Calculations on monolayer α-In2Se3 (tetrahedral In down) on TiSe2 with r2SCAN+rVV10 yield a Wad (unrelaxed) of 0.234 J m⁻², a height of the monolayer above the substrate surface of 3.41 angstrom, a contact work function of 5.53 eV and a VL shift on addition of the two-dimensional layer of 1.08 eV.